Computed values

Within BLYP, TaS (P63/mmc) is found to have an electronic DOS in a window of about ±0.2 eV centered on the Fermi energy of 0.660 states/eV per atom and a mean carrier speed at the Fermi energy of 5.752 10⁵ m/s.
HfMo2CN2 (I4mm) (on the lattice of HfNb2CN2) was studied in HSE12s+SOC, where its electronic DOS in a window of about ±0.2 eV centered on the Fermi energy equals 0.339 states/eV per atom.